Simulation summary

Crystal & Space group & Case & Method & Remark & Computed E_gap [eV] & lab value \\
\hline
Ca2Ti2SnO8 & C2/m & - & DFT (PBEsol) & - & 3.01 & - \\
Nb2CSe2 & R-3m & atomically thin sheet, 2-layer slab & HSE06+D3(BJ) & - & 0.00 & - \\
ScAgF4 & P21/c & (010) surface, 12.9 Å film & HSE06 hybrid DFT & - & 4.43 & - \\
(110)-oriented ScAg2Zn surface & P4mm & 9.4 Å slab & HSE06 hybrid DFT & - & 0.00 & - \\
(100)-oriented GaAl2BN4 surface & I-4 & 6.3 Å slab & r2SCAN meta-GGA & doubtful: a missing or small moment may come from starting with too little spin, or none & 0.00 & - \\
(110)-oriented MgAg2TeSe4 surface & Imma & 5.6 Å slab & DFT (PBEsol) & - & 0.39 & - \\
Y2C & Fd-3m & (001) surface, 12.8 Å film & HSE06 hybrid DFT & - & 0.00 & bulk Y2C (R-3m): band gap 0 eV (metallic, no gap) \\
Ag3AuAl4S2Te6 & P1 & - & DFT (PBEsol) & - & 0.80 & - \\
(001)-oriented Au8CuIn2 surface & Immm & 17.7 Å slab & r2SCAN meta-GGA & - & 0.00 & - \\
PdSeICl & P-1 & sheet, 1 layer & HSE06 hybrid DFT & - & 2.07 & - \\
(100)-oriented CaMgIn surface & P4/nmm & 4.4 Å slab & HSE06 hybrid DFT & - & 0.00 & - \\
(110)-oriented half-Heusler ZrNiGe surface & F-43m & 4.1 Å slab & HSEsol+SOC & - & 0.64 & - \\
Fe2RhAu & - & slab model of the (100) surface, ~8 Å slab cut parallel to {110} of the tetragonal parent structure, with Ag occupying the outermost Au sites & r2SCAN meta-GGA & - & 0.00 & - \\
Ga2BP3 & Cm & - & mBEEF & - & 1.32 & - \\
Sr2TiRuO6 & P4/mmm & - & HSE06 hybrid DFT & doubtful: a missing or small moment may come from starting with too little spin, or none & 0.00 & - \\
(010)-oriented Ir2Al8Ge surface & C2/m & 7.1 Å slab & HSE06 hybrid DFT & - & 0.00 & - \\